[r2SCAN] amorphous InGaZnO4 (cooled at 270 K/ps), O atom (bonded to 1 Ga and 3 Zn; 3.88 Å from the defect) at interstitial H (charge +1; as a hydroxyl; nearest metals Zn at 2.4 Å, In at 2.6 Å, Ga at 2.6 Å, In at 2.8 Å and In at 2.9 Å) (remark: such values missed their lab check; a learned potential made the glass): quadrupole coupling C_Q of ¹⁷O = -3.17 MHz, field-gradient asymmetry η = 0.72